Relaxed structures from a DFT study of these cases:
- a Si vacancy with 3 N in place of 3 C beside it near the interface of SiO2 on the polar faces of 4H-SiC
- a Si vacancy near the interface of SiO2 on the polar faces of 4H-SiC

They can include metastable forms and reference structures, such as a clean host or a free molecule. Learned potentials proposed many of the starting structures, and made any amorphous part.

A periodic cell (C88H8N3O63Si119, net moment 1 μB), relaxed in r2SCAN:
281
Lattice="11.0972 0 0 -0.4268 11.089 0 -0.8096 0.6209 25.9901" pbc="T T T"
C 4.06 4.633 0.511
C 3.171 7.624 0.636
C 7.96 1.039 0.743
C 4.932 1.63 0.655
C 0.972 5.3 0.735
C 6.157 6.861 0.709
C 8.275 9.026 0.707
C 10.851 0.109 0.768
C 1.886 2.379 0.764
C 10.013 3.049 0.789
C 7.031 3.888 0.785
C 9.183 6.066 0.821
C 0.184 8.287 0.811
C 5.304 9.813 0.791
C 2.318 10.557 0.765
Si 3.626 2.895 1.24
Si 2.755 5.851 1.179
Si 5.736 5.128 1.303
Si 4.877 8.083 1.343
Si 7.033 10.318 1.279
Si 1.459 0.658 1.385
Si 6.595 2.172 1.354
Si 0.606 3.576 1.387
Si 8.737 4.315 1.394
Si -0.225 6.583 1.441
Si 7.852 7.32 1.36
Si 1.897 8.816 1.352
Si 9.983 9.497 1.383
Si 4.033 11.039 1.371
Si 9.633 1.362 1.499
C 2.753 5.842 3.136
C 6.594 2.148 3.241
C 3.621 2.895 3.17
C 5.727 5.111 3.205
C 7.873 7.318 3.244
C 4.878 8.069 3.228
C 1.908 8.803 3.243
C 7.033 10.307 3.202
C 1.47 0.665 3.266
C 9.602 1.384 3.334
C 0.62 3.606 3.266
C 8.736 4.354 3.267
C -0.221 6.57 3.294
C 10 9.518 3.265
C 4.035 11.03 3.252
Si 5.31 3.385 3.85
Si 2.342 4.124 3.828
Si 4.45 6.343 3.841
Si 6.171 0.426 3.869
Si 3.186 1.175 3.864
Si 0.211 1.892 3.924
Si 8.299 2.63 3.894
Si 10.446 4.841 3.896
Si 7.439 5.592 3.862
Si 1.497 7.069 3.859
Si 9.581 7.801 3.896
Si 6.587 8.567 3.854
Si 3.61 9.301 3.883
Si 0.62 10.023 3.888
Si 8.725 10.748 3.905
C 2.345 4.125 5.74
C 6.171 0.415 5.762
C 3.187 1.169 5.768
C 0.203 1.894 5.798
C 8.299 2.629 5.774
C 5.315 3.381 5.751
C 10.444 4.846 5.774
C 7.444 5.593 5.753
C 4.457 6.348 5.754
C 1.493 7.071 5.754
C 9.582 7.804 5.779
C 6.584 8.561 5.763
C 3.613 9.297 5.787
C 0.623 10.025 5.783
C 8.722 10.751 5.787
Si 1.483 0.666 6.409
Si 9.58 1.393 6.391
Si 6.588 2.136 6.385
Si 3.615 2.892 6.392
Si 0.641 3.626 6.385
Si 8.73 4.358 6.38
Si 5.734 5.111 6.375
Si 2.762 5.845 6.394
Si -0.216 6.575 6.378
Si 7.863 7.322 6.378
Si 4.886 8.065 6.432
Si 1.908 8.793 6.403
Si 10.009 9.528 6.406
Si 7.012 10.276 6.411
Si 4.042 11.024 6.406
C 1.483 0.668 8.298
C 9.58 1.39 8.262
C 6.585 2.125 8.267
C 3.617 2.89 8.29
C 0.646 3.626 8.261
C 8.735 4.356 8.256
C 5.733 5.114 8.257
C 2.76 5.846 8.29
C -0.211 6.58 8.253
C 7.86 7.328 8.253
C 1.907 8.793 8.292
C 10.006 9.533 8.289
C 7.009 10.279 8.302
C 4.041 11.02 8.302
C 4.887 8.063 8.385
Si 6.998 3.854 8.849
Si 9.167 6.112 8.841
Si 7.879 0.918 8.928
Si 4.886 1.659 8.949
Si 1.914 2.402 8.927
Si 10.043 3.105 8.857
Si 4.038 4.618 8.915
Si 1.052 5.343 8.919
Si 6.186 6.811 8.948
Si 0.192 8.3 8.911
Si 8.287 9.043 8.905
Si 2.338 10.518 8.914
Si -0.663 11.264 8.911
Si 3.161 7.559 8.974
Si 5.315 9.809 8.989
C 10.057 3.092 10.717
C 6.992 3.835 10.698
C 9.176 6.118 10.689
N 6.342 6.66 10.704
N 2.949 7.504 10.733
C 7.897 0.921 10.837
C 1.92 2.407 10.831
C 4.054 4.671 10.815
C 1.051 5.327 10.826
C 0.169 8.302 10.8
C 8.235 9.029 10.796
N 5.363 10.025 10.753
C 2.368 10.487 10.798
C -0.661 11.265 10.801
C 4.876 1.676 10.875
Si 8.739 4.352 11.112
Si 1.493 0.659 11.405
Si 5.803 5.118 11.369
Si 2.754 5.888 11.426
Si -0.253 6.555 11.403
Si 7.854 7.272 11.377
Si 1.901 8.765 11.398
Si 9.983 9.536 11.395
Si 6.979 10.286 11.429
Si 9.598 1.427 11.458
Si 6.617 2.161 11.453
Si 3.61 2.935 11.497
Si 0.606 3.615 11.46
Si 4.06 10.996 11.458
C 8.743 4.342 12.837
C 1.484 0.676 13.258
C 5.823 5.105 13.252
C 2.787 5.883 13.328
C -0.281 6.534 13.306
C 7.883 7.273 13.28
C 1.893 8.788 13.274
C 10.009 9.559 13.259
C 7.006 10.279 13.322
C 9.592 1.456 13.435
C 6.627 2.18 13.383
C 0.57 3.626 13.414
C 4.032 10.981 13.379
C 3.588 2.937 13.456
Si 7.64 5.442 13.81
Si 9.596 7.816 13.842
C 4.923 8.077 13.775
Si 3.171 1.154 13.943
Si 8.361 2.881 13.891
Si 5.357 3.42 13.947
Si 10.2 4.795 13.863
Si 4.546 6.287 13.937
Si 1.425 7.077 13.9
Si 0.618 10.042 13.868
Si 8.73 10.783 13.923
Si 6.169 0.435 13.97
Si 0.235 1.873 13.996
Si 2.252 4.21 14.028
Si 6.687 8.542 14.021
Si 3.532 9.251 14.079
C 8.722 4.41 15.162
H 1.283 7.149 15.348
O 9.573 7.957 15.475
O 0.666 10.208 15.516
O 6.054 0.444 15.587
O 2.974 1.013 15.577
O 5.53 3.596 15.583
O 2.005 4.505 15.645
O 4.743 6.088 15.568
O 7.054 8.583 15.644
O 8.762 10.541 15.56
O 0.451 1.657 15.657
O 3.228 9.016 15.701
Si 1.548 0.532 16.213
H 8.701 4.45 16.248
Si 8.551 9.032 16.151
Si 5.177 4.859 16.533
Si 6.219 0.774 17.147
H 10.404 1.753 17.093
Si 2.406 5.121 17.1
O 2.463 6.737 17.114
Si 3.057 8.253 17.138
O 7.45 1.805 17.316
O 3.87 4.509 17.42
O 4.884 1.491 17.745
O 6.268 5.246 17.656
O 8.829 8.983 17.717
O 4.543 8.208 17.763
O 1.247 11.48 17.814
O 6.079 10.436 17.874
O 10.017 1.535 17.953
O 2.061 9.063 18.126
O 1.496 4.569 18.321
Si 8.61 2.164 18.386
O 8.732 3.786 18.524
Si 5.584 9.083 18.621
O 8.961 6.496 18.7
Si 8.413 8.008 18.936
O 6.799 8.088 19.002
Si 1.474 10.323 18.958
Si 4.55 2.222 19.159
O 2.983 2.591 19.304
Si 5.88 5.041 19.258
O 5.473 3.493 19.456
Si 8.706 5.093 19.485
Si 1.874 3.703 19.657
H 4.834 5.955 19.709
O 0.054 10.054 19.67
O 8.162 1.462 19.777
O 4.859 9.544 19.978
O 7.228 5.249 20.131
O 0.515 3.006 20.2
O 2.51 10.669 20.177
O 4.979 1.152 20.284
O 9.044 8.602 20.288
O 9.798 4.886 20.652
Si 4.066 10.757 20.67
Si 10.084 9.709 20.834
O 2.424 4.662 20.875
Si 8.66 1.181 21.284
Si -0.524 3.616 21.3
O 9.242 10.999 21.331
O 9.511 2.492 21.735
O 1.053 6.711 21.761
O -0.233 9.037 22.087
O 7.341 0.947 22.214
Si 1.65 5.258 22.178
O 4.526 10.663 22.223
O 0.407 4.23 22.501
Si 0.194 7.647 22.767
Si 5.62 11.523 23.072
O 9.966 6.802 23.212
O 2.535 5.513 23.51
O 5.212 1.564 23.84
O 8.835 4.463 24.107
O 1.142 7.922 24.057
O 4.109 3.7 24.234
O 9.765 2.032 24.323
O 5.082 5.989 24.32
O 3.936 8.181 24.278
O 6.677 8.245 24.289
O 2.391 10.118 24.343
O 8.71 10.374 24.341
O 6.163 10.653 24.308
O 0 11.235 24.34
O 2.616 1.586 24.377
Si 9.593 5.881 24.48
Si 3.679 5.177 24.614
Si 4.072 2.203 24.76
Si 5.321 7.512 24.831
Si 2.442 8.562 24.776
Si 7.316 9.671 24.843
Si 1.499 11.319 24.913
Si 9.633 11.625 24.893
Si 8.798 3.123 25.051
O 7.444 2.141 25.332
O -0.09 5.667 25.293
O 8.551 6.767 25.362
H 0.995 3.011 25.659
H 6.251 4.498 25.68
H -0.642 8.862 25.705
H 4.462 10.444 25.688

A periodic cell (C88H8N3O63Si119, charge +1), relaxed in r2SCAN:
281
Lattice="11.0972 0 0 -0.4268 11.089 0 -0.8096 0.6209 25.9901" pbc="T T T"
C 4.059 4.633 0.508
C 3.171 7.625 0.632
C 7.961 1.04 0.736
C 4.931 1.63 0.652
C 0.969 5.298 0.726
C 6.158 6.861 0.706
C 8.276 9.027 0.705
C 10.851 0.11 0.764
C 1.885 2.381 0.761
C 10.011 3.048 0.786
C 7.029 3.888 0.782
C 9.184 6.063 0.812
C 0.186 8.288 0.807
C 5.303 9.814 0.788
C 2.317 10.559 0.761
Si 3.624 2.897 1.236
Si 2.755 5.855 1.175
Si 5.734 5.13 1.299
Si 4.876 8.085 1.339
Si 1.898 8.82 1.349
Si 7.031 10.319 1.274
Si 1.458 0.659 1.381
Si 6.591 2.173 1.351
Si 0.602 3.576 1.385
Si 8.734 4.314 1.391
Si -0.226 6.59 1.44
Si 7.85 7.325 1.357
Si 9.981 9.5 1.38
Si 4.031 11.04 1.367
Si 9.632 1.363 1.496
C 2.751 5.842 3.134
C 6.594 2.148 3.239
C 3.62 2.895 3.167
C 5.726 5.111 3.203
C 7.874 7.318 3.241
C 4.878 8.07 3.226
C 1.908 8.804 3.241
C 7.033 10.307 3.199
C 4.034 11.03 3.25
C 1.469 0.666 3.263
C 9.601 1.385 3.333
C 0.619 3.607 3.264
C 8.735 4.354 3.264
C -0.222 6.57 3.291
C 10 9.519 3.263
Si 5.308 3.386 3.848
Si 2.34 4.125 3.825
Si 4.449 6.344 3.839
Si 6.169 0.427 3.868
Si 3.184 1.176 3.862
Si 0.21 1.893 3.923
Si 8.297 2.631 3.892
Si 10.444 4.842 3.894
Si 7.436 5.592 3.86
Si 1.497 7.072 3.858
Si 9.579 7.804 3.895
Si 6.585 8.569 3.852
Si 3.609 9.303 3.882
Si 0.619 10.025 3.886
Si 8.723 10.749 3.904
C 5.314 3.381 5.75
C 2.344 4.125 5.739
C 6.17 0.415 5.76
C 3.187 1.169 5.767
C 0.201 1.894 5.797
C 8.297 2.63 5.773
C 10.443 4.847 5.772
C 7.443 5.594 5.752
C 4.455 6.349 5.752
C 1.492 7.072 5.753
C 9.582 7.805 5.778
C 6.583 8.561 5.761
C 3.612 9.297 5.786
C 0.622 10.026 5.782
C 8.721 10.751 5.786
Si 1.483 0.666 6.409
Si 9.58 1.393 6.391
Si 6.588 2.135 6.384
Si 3.614 2.891 6.391
Si 0.641 3.626 6.385
Si 8.73 4.358 6.378
Si 5.733 5.111 6.373
Si 2.762 5.844 6.394
Si -0.216 6.575 6.378
Si 7.863 7.322 6.377
Si 4.886 8.064 6.431
Si 1.907 8.793 6.403
Si 10.009 9.529 6.406
Si 7.012 10.276 6.411
Si 4.041 11.024 6.405
C 1.481 0.67 8.298
C 9.577 1.391 8.262
C 6.583 2.126 8.266
C 3.615 2.892 8.289
C 0.644 3.627 8.261
C 8.732 4.358 8.255
C 5.731 5.115 8.256
C 2.758 5.848 8.29
C -0.213 6.581 8.253
C 7.858 7.329 8.253
C 1.905 8.795 8.291
C 10.004 9.535 8.289
C 7.006 10.28 8.303
C 4.039 11.021 8.301
C 4.885 8.064 8.386
Si 6.997 3.853 8.848
Si 9.167 6.112 8.841
Si 7.878 0.918 8.929
Si 4.884 1.659 8.949
Si 1.913 2.402 8.928
Si 10.041 3.105 8.859
Si 4.036 4.618 8.915
Si 1.052 5.343 8.921
Si 6.185 6.811 8.947
Si 0.191 8.3 8.912
Si 8.286 9.044 8.907
Si 2.337 10.519 8.914
Si -0.663 11.265 8.913
Si 3.159 7.56 8.974
Si 5.313 9.81 8.99
C 10.054 3.093 10.719
C 6.989 3.837 10.697
C 9.172 6.12 10.689
N 6.34 6.661 10.708
N 2.946 7.506 10.732
C 7.893 0.922 10.838
C 1.917 2.41 10.831
C 4.051 4.673 10.815
C 1.048 5.329 10.828
C 0.165 8.305 10.8
C 8.233 9.031 10.798
N 5.36 10.025 10.754
C 2.365 10.49 10.797
C -0.665 11.268 10.801
C 4.873 1.679 10.875
Si 8.734 4.355 11.114
Si 1.49 0.662 11.407
Si 5.797 5.118 11.373
Si 2.752 5.891 11.428
Si -0.256 6.559 11.406
Si 7.853 7.277 11.384
Si 1.896 8.767 11.395
Si 9.98 9.539 11.397
Si 6.975 10.287 11.433
Si 9.593 1.429 11.463
Si 6.611 2.163 11.456
Si 3.606 2.937 11.5
Si 0.602 3.618 11.465
Si 4.057 11 11.456
C 8.742 4.342 12.838
C 1.482 0.678 13.258
C 5.823 5.106 13.251
C 2.785 5.886 13.331
C -0.284 6.535 13.307
C 7.88 7.273 13.282
C 1.891 8.788 13.271
C 10.008 9.561 13.261
C 7.001 10.277 13.326
C 9.588 1.457 13.437
C 6.625 2.181 13.383
C 0.566 3.628 13.415
C 4.031 10.983 13.376
C 3.585 2.938 13.457
Si 7.639 5.442 13.817
Si 9.598 7.82 13.848
C 4.926 8.073 13.817
Si 3.168 1.156 13.946
Si 8.358 2.882 13.898
Si 10.198 4.796 13.868
Si 4.54 6.276 13.945
Si 1.424 7.079 13.905
Si 0.618 10.045 13.87
Si 8.731 10.784 13.931
Si 6.167 0.436 13.977
Si 0.234 1.873 14.002
Si 5.353 3.418 13.953
Si 2.248 4.209 14.034
Si 6.699 8.545 14.04
Si 3.525 9.261 14.065
C 8.719 4.412 15.165
H 1.28 7.153 15.353
O 9.579 7.959 15.479
O 0.677 10.207 15.517
O 6.049 0.444 15.589
O 2.976 1.012 15.577
O 5.534 3.599 15.584
O 2 4.505 15.646
O 4.745 6.086 15.572
O 8.766 10.541 15.564
O 0.453 1.656 15.657
O 7.064 8.582 15.657
O 3.255 8.992 15.686
Si 1.551 0.533 16.219
Si 8.562 9.035 16.165
H 8.697 4.453 16.251
Si 5.181 4.855 16.544
H 10.411 1.76 17.107
Si 2.404 5.117 17.106
O 2.465 6.733 17.111
Si 3.067 8.243 17.142
Si 6.223 0.771 17.153
O 7.456 1.801 17.311
O 3.869 4.504 17.417
O 4.889 1.487 17.749
O 6.27 5.246 17.662
O 8.842 8.984 17.727
O 4.552 8.201 17.762
O 1.248 11.483 17.817
O 6.086 10.43 17.869
O 10.019 1.528 17.96
O 2.069 9.072 18.107
O 1.496 4.563 18.325
Si 8.612 2.162 18.388
O 8.735 3.785 18.518
Si 5.593 9.079 18.623
O 8.968 6.493 18.698
Si 8.421 8.002 18.944
O 6.807 8.084 19.001
Si 1.477 10.321 18.957
Si 4.554 2.219 19.164
O 2.987 2.588 19.304
Si 5.886 5.039 19.268
O 5.478 3.491 19.456
Si 8.713 5.089 19.484
Si 1.876 3.696 19.661
H 4.84 5.952 19.717
O 0.057 10.044 19.664
O 8.157 1.462 19.777
O 4.864 9.541 19.976
O 7.237 5.245 20.134
O 0.52 2.996 20.206
O 2.514 10.661 20.175
O 4.981 1.149 20.289
O 9.05 8.594 20.296
O 9.806 4.881 20.648
Si 4.069 10.751 20.67
Si 10.088 9.708 20.832
O 2.426 4.659 20.877
Si 8.661 1.179 21.282
Si -0.521 3.61 21.301
O 9.245 10.998 21.325
O 9.51 2.49 21.737
O 1.055 6.711 21.76
O -0.226 9.043 22.088
O 7.344 0.941 22.216
Si 1.649 5.256 22.176
O 4.526 10.655 22.224
O 0.406 4.229 22.503
Si 0.197 7.65 22.761
Si 5.62 11.518 23.068
O 9.967 6.806 23.207
O 2.533 5.513 23.511
O 5.212 1.558 23.839
O 8.831 4.465 24.107
O 1.141 7.921 24.058
O 4.115 3.7 24.234
O 9.762 2.031 24.322
O 5.083 5.988 24.32
O 3.939 8.182 24.276
O 6.684 8.24 24.29
O 2.395 10.12 24.342
O 8.712 10.371 24.339
O 6.162 10.65 24.309
O 0 11.235 24.338
O 2.614 1.59 24.375
Si 9.592 5.882 24.468
Si 3.679 5.177 24.606
Si 4.072 2.202 24.753
Si 5.322 7.512 24.824
Si 2.443 8.563 24.768
Si 7.317 9.669 24.837
Si 1.5 11.32 24.905
Si 9.633 11.624 24.886
Si 8.796 3.122 25.045
O 7.441 2.14 25.332
O -0.094 5.675 25.293
O 8.558 6.771 25.363
H 0.994 3.012 25.656
H 6.248 4.496 25.677
H -0.64 8.862 25.702
H 4.462 10.444 25.685

A periodic cell (C88H8N3O63Si119, charge +2, net moment 1 μB), relaxed in r2SCAN:
281
Lattice="11.0972 0 0 -0.4268 11.089 0 -0.8096 0.6209 25.9901" pbc="T T T"
C 4.05 4.636 0.505
C 4.925 1.634 0.649
C 3.168 7.629 0.627
C 7.957 1.043 0.729
C 0.956 5.292 0.711
C 6.159 6.862 0.702
C 8.275 9.03 0.7
C 10.848 0.112 0.76
C 1.879 2.385 0.758
C 10.004 3.047 0.78
C 7.021 3.888 0.778
C 9.188 6.056 0.793
C 0.185 8.292 0.802
C 5.3 9.817 0.782
C 2.314 10.564 0.757
Si 3.618 2.902 1.236
Si 2.753 5.867 1.177
Si 5.726 5.134 1.299
Si 4.872 8.091 1.337
Si 1.898 8.829 1.348
Si 7.024 10.325 1.273
Si 1.453 0.663 1.379
Si 6.581 2.175 1.351
Si 0.59 3.572 1.388
Si 8.726 4.309 1.39
Si -0.228 6.609 1.448
Si 7.842 7.34 1.36
Si 9.976 9.508 1.38
Si 4.026 11.046 1.365
Si 9.627 1.363 1.496
C 2.744 5.845 3.132
C 6.591 2.149 3.237
C 3.615 2.898 3.166
C 5.721 5.113 3.201
C 7.873 7.318 3.238
C 4.875 8.071 3.223
C 1.904 8.807 3.238
C 7.031 10.309 3.197
C 4.032 11.033 3.247
C 1.465 0.669 3.261
C 9.597 1.388 3.332
C 0.613 3.61 3.263
C 8.73 4.357 3.261
C -0.227 6.572 3.289
C 9.998 9.522 3.262
Si 5.303 3.388 3.847
Si 2.335 4.126 3.826
Si 4.444 6.347 3.839
Si 6.164 0.43 3.869
Si 3.181 1.179 3.861
Si 0.205 1.895 3.924
Si 8.292 2.632 3.894
Si 10.438 4.843 3.895
Si 7.431 5.594 3.861
Si 1.495 7.079 3.86
Si 9.574 7.811 3.899
Si 6.58 8.573 3.853
Si 3.606 9.307 3.882
Si 0.616 10.03 3.887
Si 8.72 10.754 3.905
C 5.31 3.383 5.748
C 2.337 4.127 5.74
C 6.166 0.418 5.76
C 3.182 1.171 5.764
C 0.197 1.897 5.798
C 8.293 2.633 5.775
C 10.437 4.85 5.774
C 7.438 5.596 5.752
C 4.45 6.35 5.751
C 1.486 7.074 5.752
C 9.578 7.807 5.777
C 6.58 8.563 5.759
C 3.609 9.299 5.782
C 0.619 10.029 5.78
C 8.718 10.756 5.787
Si 1.48 0.667 6.408
Si 9.577 1.398 6.394
Si 6.582 2.139 6.385
Si 3.609 2.892 6.39
Si 0.634 3.627 6.388
Si 8.724 4.361 6.378
Si 5.728 5.111 6.372
Si 2.756 5.846 6.393
Si -0.222 6.578 6.38
Si 7.86 7.325 6.376
Si 4.88 8.067 6.429
Si 1.904 8.796 6.402
Si 10.007 9.533 6.405
Si 7.008 10.28 6.409
Si 4.037 11.026 6.404
C 1.479 0.67 8.296
C 9.575 1.398 8.272
C 6.58 2.129 8.271
C 3.61 2.891 8.286
C 0.636 3.627 8.272
C 8.726 4.362 8.263
C 5.726 5.115 8.257
C 2.753 5.848 8.286
C -0.218 6.582 8.257
C 7.856 7.331 8.254
C 1.902 8.795 8.289
C 10.003 9.537 8.287
C 7.004 10.282 8.298
C 4.036 11.022 8.299
C 4.881 8.066 8.379
Si 6.991 3.857 8.845
Si 9.161 6.117 8.838
Si 7.873 0.917 8.928
Si 4.878 1.658 8.948
Si 1.911 2.4 8.926
Si 10.031 3.113 8.862
Si 4.028 4.617 8.909
Si 1.049 5.345 8.92
Si 6.177 6.817 8.939
Si 0.19 8.304 8.91
Si 8.284 9.05 8.9
Si 2.335 10.519 8.913
Si -0.663 11.266 8.911
Si 3.156 7.561 8.972
Si 5.309 9.812 8.987
C 6.988 3.838 10.713
C 9.169 6.12 10.704
N 6.336 6.663 10.695
N 2.946 7.503 10.729
N 5.36 10.024 10.749
C 7.893 0.92 10.836
C 1.917 2.405 10.828
C 10.041 3.103 10.756
C 4.044 4.669 10.808
C 1.048 5.327 10.826
C 0.167 8.303 10.797
C 8.234 9.035 10.789
C 2.365 10.486 10.794
C -0.662 11.266 10.799
C 4.871 1.675 10.873
Si 8.716 4.372 11.083
Si 1.494 0.655 11.406
Si 5.78 5.126 11.351
Si 2.751 5.891 11.425
Si -0.246 6.561 11.401
Si 7.842 7.29 11.361
Si 1.901 8.765 11.398
Si 9.983 9.535 11.394
Si 6.972 10.284 11.427
Si 9.593 1.41 11.461
Si 6.607 2.149 11.451
Si 3.607 2.932 11.499
Si 0.619 3.616 11.463
Si 4.056 10.991 11.459
C 8.762 4.314 12.876
C 5.812 5.102 13.232
C 1.487 0.67 13.255
C 2.786 5.88 13.325
C -0.276 6.531 13.304
C 7.882 7.279 13.263
C 1.893 8.784 13.271
C 10.011 9.549 13.256
C 7.006 10.274 13.317
C 9.602 1.433 13.43
C 6.625 2.167 13.378
C 0.588 3.612 13.407
C 4.031 10.975 13.375
C 3.594 2.933 13.458
Si 7.585 5.488 13.734
Si 10.271 4.793 13.845
Si 9.6 7.812 13.845
C 4.92 8.076 13.764
Si 3.174 1.146 13.948
Si 8.357 2.8 13.873
Si 4.536 6.293 13.936
Si 1.434 7.079 13.905
Si 0.621 10.037 13.872
Si 8.731 10.762 13.926
Si 6.162 0.418 13.974
Si 0.246 1.86 14.003
Si 5.36 3.412 13.951
Si 2.265 4.207 14.037
Si 6.677 8.548 14.022
Si 3.529 9.248 14.085
C 8.757 4.364 15.037
H 1.279 7.145 15.352
O 9.563 7.939 15.472
O 0.664 10.206 15.514
O 6.054 0.434 15.584
O 2.976 1.006 15.576
O 5.566 3.608 15.573
O 1.991 4.506 15.641
O 4.752 6.082 15.555
O 7.055 8.572 15.635
O 8.762 10.528 15.556
O 0.457 1.655 15.655
O 3.226 9.005 15.697
H 8.603 4.509 16.116
Si 1.552 0.526 16.222
Si 8.548 9.023 16.158
Si 5.181 4.859 16.535
Si 6.23 0.762 17.149
H 10.436 1.769 17.128
Si 2.404 5.115 17.105
O 2.468 6.73 17.105
Si 3.058 8.248 17.145
O 7.47 1.79 17.288
O 3.869 4.493 17.397
O 6.271 5.252 17.649
O 4.899 1.487 17.739
O 8.83 8.981 17.718
O 4.547 8.203 17.757
O 1.25 11.478 17.817
O 6.09 10.424 17.868
O 10.025 1.526 17.968
O 2.059 9.061 18.121
O 1.498 4.557 18.322
Si 8.615 2.169 18.372
O 8.738 3.797 18.458
Si 5.589 9.073 18.622
O 8.971 6.495 18.676
Si 8.416 7.999 18.937
O 6.802 8.075 18.998
Si 1.473 10.318 18.961
Si 4.562 2.216 19.156
O 2.997 2.588 19.298
Si 5.894 5.037 19.258
O 5.487 3.489 19.441
Si 8.721 5.085 19.451
Si 1.883 3.691 19.658
H 4.848 5.949 19.712
O 0.05 10.051 19.664
O 8.149 1.497 19.771
O 4.862 9.538 19.975
O 7.251 5.236 20.115
O 0.533 2.982 20.208
O 2.51 10.663 20.177
O 4.988 1.145 20.279
O 9.048 8.589 20.288
O 9.816 4.865 20.612
Si 4.067 10.751 20.664
Si 10.076 9.713 20.823
O 2.425 4.661 20.873
Si 8.653 1.19 21.272
Si -0.517 3.605 21.288
O 9.224 11 21.31
O 9.514 2.49 21.739
O 1.053 6.721 21.753
O -0.24 9.053 22.087
O 7.339 0.953 22.213
Si 1.643 5.262 22.165
O 4.52 10.659 22.22
O 0.395 4.241 22.495
Si 0.193 7.661 22.748
Si 5.616 11.522 23.058
O 9.962 6.81 23.196
O 2.521 5.516 23.509
O 5.211 1.556 23.844
O 8.82 4.468 24.105
O 1.134 7.93 24.052
O 4.115 3.704 24.233
O 9.756 2.032 24.32
O 5.079 5.99 24.319
O 3.938 8.187 24.274
O 6.691 8.234 24.294
O 2.397 10.126 24.341
O 8.712 10.369 24.338
O 6.158 10.647 24.299
O -0.002 11.236 24.334
O 2.607 1.599 24.374
Si 9.584 5.881 24.445
Si 3.672 5.18 24.595
Si 4.068 2.205 24.746
Si 5.32 7.514 24.816
Si 2.44 8.568 24.757
Si 7.314 9.673 24.827
Si 1.497 11.325 24.897
Si 9.631 11.624 24.878
Si 8.788 3.12 25.038
O 7.433 2.14 25.331
O -0.109 5.707 25.296
O 8.564 6.774 25.367
H 0.987 3.018 25.652
H 6.24 4.495 25.673
H -0.642 8.864 25.697
H 4.46 10.448 25.679
